Calculated properties

Formula, System, Functional, Remark, Result
Hf(OEt)4 adsorbed on amorphous SiO2 with 4.1 OH per nm², "adsorbed without dissociation, 0.34/nm²", ωB97M-V//r²SCAN+rVV10, "the same calculation in r2SCAN+rVV10 missed its lab check; one small patch, and a learned potential made the glass; counts from the monomer, though the vapour can be largely dimers; the surface is metastable, as it has a lower form; at best metastable, as a reacted form is lower in r2SCAN+rVV10", "adsorption energy, defined as E(adsorbate/surface) − E(surface) − E(free adsorbate) -1.45 eV"
SiF3CH3 adsorbate on W(110), -, r²SCAN+rVV10//rev-vdW-DF2, the same calculation in rev-vdW-DF2 missed its lab check, "energy of adsorption (negative = exothermic) -0.44 eV; E_f (vs. CH4(g), SiH4(g), HF(g), H2(g)) -4.56 eV"